Calculated properties

## (11-26) rhombohedral Cu2ZrBr6 surface in #148
band alignment (HSE06, as a correction to r2SCAN+rVV10) results
limiting barrier from rutile TiO2 by HSE06: -1.36 eV
barrier for electrons from rutile TiO2 by HSE06 at the most stable face: 0.52 eV
barrier for holes from rutile TiO2 by HSE06: -1.36 eV

## (001) tetragonal CuAl3P2Se2 surface in #115
band alignment (HSE06, as a correction to r2SCAN+rVV10) results
limiting barrier from rutile TiO2 by HSE06: -2.90 eV
barrier for electrons from rutile TiO2 by HSE06: 1.40 eV
barrier for holes from rutile TiO2 by HSE06: -2.90 eV